Computed values

r²SCAN+rVV10 predicts that SnWS4 (space group P2/m) has a ⟨d<sub>NN</sub>⟩ (W site, 6-fold coordination) of 2.419 angstrom.